First-principles data

formula	case	functional	remark	result
clean TiN(100)	reaction [C4H9S]* + MoOCl4 → Cl* + [C4H9S]MoOCl3 at a full inhibitor layer of butanethiol (bound by BuSH → C4H9S* + ½ H2; 5.6 per nm²), lateral cell area 1.78 nm², under 10 Pa of gas	transition-state theory on r²SCAN+rVV10	not checked against measurements; from a constrained structure, not a true saddle; the products lie above the transition state; the reference layer relaxed to a lower form; the top may be a constrained point on the way into the layer; with estimated vibrations	log10 of the probability of reaction per gas-surface collision at 400 °C -11.3
a-Ta2O5 with an OH site density of 4.7 sites/nm²	reaction O-[C3H9Si]* + Ru(EtCp)2 → O-Ru(EtCp)* + [C3H9Si]EtCp (Ru(EtCp)2 = bis(ethylcyclopentadienyl)ruthenium) at a full inhibitor layer of (dimethylamino)trimethylsilane (bound by SiMe3(NMe2) + H* → SiC3H9* + C2H7N; 3.9 per nm²), lateral cell area 1.27 nm², under 10 Pa of gas	transition-state theory on r²SCAN+rVV10	not checked against measurements; from a constrained structure, not a true saddle; one patch of a glass that a learned potential made; the slab has a lower form; with estimated vibrations	log10 of the probability of reaction per gas-surface collision at 250 °C -62.0